Computed values

amorphous SiO2 with 4.1 OH per nm², reaction [C6H6O3P]* + Ru(tmm)(CO)3 → [C6H6O3P]Ru(tmm)(CO)2* + CO (Ru(tmm)(CO)3 = tricarbonyl(trimethylenemethane)ruthenium) at a full inhibitor layer of phenylphosphonic acid (bound by PhPO3H2 + OH* → PC6H6O3* + H2O; 3.4 per nm²), less one molecule per cell,, 1.45 nm² cell by rev-vdW-DF2//r2SCAN+rVV10 (remark: not checked against measurements; one patch of a glass that a learned potential made; the slab has a lower form) => adsorbed-product state energy with respect to the isolated reactants 0.54 eV, overall energy change of reaction from isolated reactants to isolated products 0.68 eV
amorphous Si3N4 with 4.3 NH2 and 4.3 NH per nm², carrying the product of N-H* + Ru(acac)3 → N-Ru(acac)2* + Hacac, reaction Ru(acac)2* + H2 → RuH(acac)* + Hacac, 2.33 nm² cell by HSE06-D3(BJ)//r2SCAN+rVV10 (remark: not checked against measurements; its edge-sharing tetrahedra may be unusually reactive; one patch of a glass that a learned potential made; the slab has a lower form) => adsorbed-product state energy with respect to the isolated reactants 0.59 eV, overall energy change of reaction from isolated reactants to isolated products 1.50 eV, desorption energy of the gaseous by-product 0.91 eV
amorphous HfO₂ with 6.7 OH/nm², reaction C6H15OSi* + H2O → C6H16OSi + OH* at a full inhibitor layer of butyl(dimethylamino)dimethylsilane (bound by SiMe2(nBu)(NMe2) + H* → SiC6H15* + C2H7N; 2.5 per nm²), 1.19 nm² cell by ωB97M-V//r2SCAN+rVV10 (remark: r2SCAN+rVV10 missed its lab check on layers' densities and losses; one patch of a glass that a learned potential made; other bonds change too) => adsorbed-product state energy with respect to the isolated reactants -0.46 eV, overall energy change of reaction from isolated reactants to isolated products 0.87 eV, desorption energy of the gaseous by-product 1.33 eV
W(110) (clean surface), reaction C4H9S* + H2 → BuSH + H* at a full inhibitor layer of butanethiol (bound by BuSH → C4H9S* + ½ H2; 6.1 per nm²), 1.48 nm² cell by RPBE//r2SCAN+rVV10 (remark: r2SCAN+rVV10 missed its lab check on layers' densities and losses) => adsorbed-product state energy with respect to the isolated reactants 1.15 eV, overall energy change of reaction from isolated reactants to isolated products 0.39 eV, desorption energy of the gaseous by-product -0.76 eV
Si(100)-(2×1) surface with one NH₂ and one H per dimer and all NH₂ groups aligned on one side of the row, reaction Si-H* + MoOCl4 → Si-(MoOCl4·H)*, 1.18 nm² cell by HSE06-D3(BJ)//r2SCAN+rVV10 (remark: not checked against measurements) => adsorbed-product state energy with respect to the isolated reactants -0.95 eV
(110) face of molybdenum with a half monolayer of atomic oxygen adsorbed in threefold hollow positions (2×1 periodicity), reaction [C4H9S]* + Ru(EtCp)2 → EtCp* + [C4H9S]Ru(EtCp) (Ru(EtCp)2 = bis(ethylcyclopentadienyl)ruthenium) at a full inhibitor layer of butanethiol (bound by BuSH → C4H9S* + ½ H2; 5.0 per nm²), less one molecule per cell,, 1.82 nm² cell by optB88-vdW//r2SCAN+rVV10 (remark: not checked against measurements; the reference layer relaxed to a lower form) => overall energy change of reaction from isolated reactants to isolated products 3.24 eV
amorphous Al2O3 with 7.2 OH per nm², carrying the product of Ru(chd)(CO)3 → Ru(chd)(CO)2* + CO, reaction Ru(chd)(CO)2* + H2 → RuH(CO)2(chd·H)* (and then RuC8H10O2 leaves to the gas), 1.11 nm² cell by ωB97M-V//r2SCAN+rVV10 (remark: not checked against measurements; one patch of a glass that a learned potential made; the path runs on past a lower product; the slab has a lower form) => adsorbed-product state energy with respect to the isolated reactants 0.41 eV, overall energy change of reaction from isolated reactants to isolated products 1.47 eV, desorption energy of the gaseous by-product 1.06 eV
Co(0001), with a full layer of H in fcc hollows, reaction Ru(EtCp)2 → Ru(EtCp)* + EtCp* (Ru(EtCp)2 = bis(ethylcyclopentadienyl)ruthenium), 0.84 nm² cell by RPBE//r2SCAN+rVV10 (remark: not checked against measurements) => adsorbed-product state energy with respect to the isolated reactants 2.18 eV
bare Ru(0001), reaction RuO4 → RuO3* + O* at a full inhibitor layer of butanoic acid (bound by nPrCOOH → C4H7O2* + ½ H2; 6.3 per nm²), 1.57 nm² cell by optB88-vdW//r2SCAN+rVV10 (remark: not checked against measurements; the inhibitors move aside, over an unknown barrier) => adsorbed-product state energy with respect to the isolated reactants -2.74 eV
bare Cu(111), reaction C2H2N3* + H2O → triazole + OH* at a full inhibitor layer of 1,2,4-triazole (bound by triazole → C2H2N3* + ½ H2; 5.4 per nm²), 1.48 nm² cell by RPBE//r2SCAN+rVV10 (remark: r2SCAN+rVV10 missed its lab check on layers' densities and losses) => overall energy change of reaction from isolated reactants to isolated products -0.68 eV
amorphous MoO3 with 4.1 OH per nm² (a model of molybdenum's native oxide), carrying the product of O-H* + Mo(NtBu)2(NMe2)2 → O-Mo(NtBu)2(NMe2)* + HNMe2, reaction Mo(NtBu)2(NMe2)* + H2 → MoH(NtBu)(NHtBu)(NMe2)*, 1.46 nm² cell by r2SCAN+rVV10 (remark: not checked against measurements; one patch of a glass that a learned potential made) => adsorbed-product state energy with respect to the isolated reactants -0.44 eV
clean TiN(100), reaction [C7H8N]* + MoCl5 → Cl* + [C7H8N]MoCl4* at a full inhibitor layer of p-toluidine (bound by toluidine → C7H8N* + ½ H2; 5.6 per nm²), less one molecule per cell,, 1.78 nm² cell by rev-vdW-DF2//r2SCAN+rVV10 (remark: not checked against measurements) => overall energy change of reaction from isolated reactants to isolated products 0.69 eV
distorted cubic TaN(100), bare, reaction C4H10O3P* + H2O → BuPO3H2 + OH* at a full inhibitor layer of butylphosphonic acid (bound by BuPO3H2 → PC4H10O3* + ½ H2; 5.2 per nm²), 1.54 nm² cell by r2SCAN+rVV10 (remark: this method missed its lab check on layers' densities and losses; other bonds change too; the ideal slab's distortion is peculiar to this cell; the reference surface relaxed to a lower form) => adsorbed-product state energy with respect to the isolated reactants -0.06 eV
amorphous WO₃ surface bearing 4.1 OH groups per square nanometer, a model of the native oxide on W metal, reaction O-[C6H11]* + HfCl4 → O-HfCl3* + [C6H11]Cl at a full inhibitor layer of 3-hexyne (bound by hexyne + H* → C6H11*; 2.7 per nm²), 1.46 nm² cell by rev-vdW-DF2//r2SCAN+rVV10 (remark: not checked against measurements; one patch of a glass that a learned potential made) => adsorbed-product state energy with respect to the isolated reactants 0.25 eV
Ta(110) (clean surface), reaction SiMe3(NMe2) → SiMe3* + NMe2* (SiMe3(NMe2) = (dimethylamino)trimethylsilane), 1.23 nm² cell by RPBE//r2SCAN+rVV10 (remark: not checked against measurements) => adsorbed-product state energy with respect to the isolated reactants -0.34 eV